Computed values

amorphous indium gallium zinc oxide with an atomic ratio of In:Ga:Zn = 3:1:2, O atom (bonded to 3 In and 1 Zn; 3.09 Å from the defect) at interstitial H (charge -1; as H on metal; nearest metals Ga at 1.6 Å, In at 2.2 Å, Zn at 3.2 Å, Zn at 3.3 Å and Zn at 3.3 Å)
functional: r2SCAN meta-GGA
remark: not checked against measurements; a learned potential made the glass; usually not the lowest form at this charge; without the cell's charged background, about 0.2 eV higher per unit of positive charge; with the core hole its sign may differ
initial-state O 1s core-level shift (CLS) from the mean O binding energy in the defect-free film: 0.08 eV
initial-state chemical shift of the O 1s XPS binding energy from the same atom's defect-free value: 0.30 eV

amorphous In-Ga-Zn oxide (In:Ga:Zn = 4:2:3), O atom (bonded to 1 In and 2 Zn; to 2 In and 2 Zn without the defect; 2.80 Å from the defect) at an O vacancy holding one H (charge -1; as H on metal; the missing O was bonded to 1 In, 1 Ga and 1 Zn; nearest metals Zn at 1.8 Å, In at 1.8 Å, In at 2.8 Å, In at 2.9 Å and Ga at 3.1 Å)
functional: r2SCAN meta-GGA
remark: not checked against measurements; a learned potential made the glass; metals trap two of the electrons, and in HSE06 such forms are almost never as stable as charge +1; without the cell's charged background, about 0.2 eV higher per unit of positive charge; with the core hole its sign may differ
initial-state O 1s core-level shift (CLS) from the mean O binding energy in the defect-free film: -0.37 eV
initial-state chemical shift of the O 1s XPS binding energy from the same atom's defect-free value: -0.09 eV

amorphous indium gallium zinc oxide with an atomic ratio of In:Ga:Zn = 1:2:1, O atom (bonded to 2 Ga and 1 Zn; 3.27 Å from the defect) at interstitial H (charge -1; as H on metal; nearest metals Zn at 1.6 Å, In at 2.2 Å, Ga at 2.2 Å, Ga at 3.3 Å and Zn at 3.6 Å)
functional: r2SCAN meta-GGA
remark: not checked against measurements; a learned potential made the glass; usually not the lowest form at this charge; includes a lasting rearrangement of the glass; without the cell's charged background, about 0.2 eV higher per unit of positive charge; with the core hole its sign may differ
initial-state O 1s core-level shift (CLS) from the mean O binding energy in the defect-free film: 0.48 eV
initial-state chemical shift of the O 1s XPS binding energy from the same atom's defect-free value: 0.41 eV

low-density non-crystalline InGaZnO4 (mass density 5.24 g/cm³), O atom (bonded to 2 In and 1 Ga; 3.12 Å from the defect) at interstitial H (charge -1; as H on metal; nearest metals Zn at 1.6 Å, Zn at 1.7 Å, Ga at 3.0 Å, In at 3.1 Å and Zn at 3.1 Å)
functional: r2SCAN meta-GGA
remark: not checked against measurements; a learned potential made the glass; usually not the lowest form at this charge; includes a lasting rearrangement of the glass; without the cell's charged background, about 0.2 eV higher per unit of positive charge; with the core hole its sign may differ
initial-state O 1s core-level shift (CLS) from the mean O binding energy in the defect-free film: -0.72 eV
initial-state chemical shift of the O 1s XPS binding energy from the same atom's defect-free value: -0.10 eV